1. MnTiBr4 (P-3m1), double counting: following, kelvin: 600: PBEsol+DMFT at 600 K magnetic ions' share of the states at the poorer edge of that gap 91 %
2. Ca2FeO4 (P21/c), double counting: following, kelvin: 600: PBEsol+DMFT at 600 K magnetic ions' share of the states at the poorer edge of that gap 36 %
3. Na3FeO4 (P2/c), double counting: following, kelvin: 600: PBEsol+DMFT at 600 K magnetic ions' share of the states at the poorer edge of that gap 28 %
4. CsCoCl3 (P63/mmc), double counting: following, kelvin: 600: PBEsol+DMFT at 600 K magnetic ions' share of the states at the poorer edge of that gap 78 %
5. FeTiTaO6 (P42nm): PBEsol+DMFT at 600 K magnetic ions' share of the states at the poorer edge of that gap 2 %
6. FeO2 (I-42d), double counting: following, kelvin: 600: PBEsol+DMFT at 600 K magnetic ions' share of the states at the poorer edge of that gap 0.0 %
7. spinel ZnCr2S4, double counting: following, kelvin: 600: PBEsol+DMFT at 600 K magnetic ions' share of the states at the poorer edge of that gap 62 %
8. MnIn2GaO6 (P-6m2), double counting: following, kelvin: 600: PBEsol+DMFT at 600 K magnetic ions' share of the states at the poorer edge of that gap 68 %
9. HgCr2O4 (Fd-3m): PBEsol+DMFT at 600 K magnetic ions' share of the states at the poorer edge of that gap 0.0 %
10. CrSbS3 (Pnma), double counting: following, kelvin: 600: PBEsol+DMFT at 600 K magnetic ions' share of the states at the poorer edge of that gap 49 %
11. KFeCl3 (Pnma): PBEsol+DMFT at 600 K magnetic ions' share of the states at the poorer edge of that gap 91 %
12. MnSe2 (Pnnm), double counting: following, kelvin: 600: PBEsol+DMFT at 600 K magnetic ions' share of the states at the poorer edge of that gap 10 %